Computed values

crystal	method	remark	reaction energy at infinite separation of the adsorbed species [eV]
reaction CH3CH2OH* + Cl* → CH3CH2O* + HCl* on the Ru(0001) surface	r2SCAN+rVV10//rev-vdW-DF2	not checked against measurements	1.35
reaction MoCl5* + Al* → MoCl4* + AlCl* on the Mo(321) surface	rev-vdW-DF2	this method puts whole depositions too far uphill	-0.69